Computed values

Compound  Symmetry  System  Functional  Remark  Result
tantalum ruthenium silicide TaRu3Si2  P4/mmm, #123  -  DFT (LDA)  doubtful: the average over energy may be far from the value at the Fermi level itself, and can even change the other way  density of states N(E) averaged over approximately E_F ± 0.4 eV 0.545 states/eV per atom
Co-Ni-Cu compound Co2Ni3Cu2  I4mm, #107  neutral V_Cu center (next to 8 Cu and 4 Ni), 35 atoms/cell  DFT (r2SCAN)  -  density of states N(E) averaged over approximately E_F ± 0.4 eV 0.815 states/eV per atom; spin polarisation near the Fermi level -64.05 %; net μ_spin per cell 28.38 μB; largest single-site spin moment (m_max) 1.982 μB
moncheite (platinum ditelluride)  -  Na_Pt center, on 1 of 9 sublattice sites  DFT (PBEsol)  -  lattice parameter a 4.087 angstrom; lattice constant c 5.179 angstrom; mean distance between the dopant and its 6 nearest neighbours 2.945 angstrom; per-atom volume change ΔV/V_0 2.651 %
yttrium palladium telluride YPd5Te  P4/mmm, #123  -  hybrid DFT (HSE06)  -  density of states N(E) averaged over approximately E_F ± 0.4 eV 0.270 states/eV per atom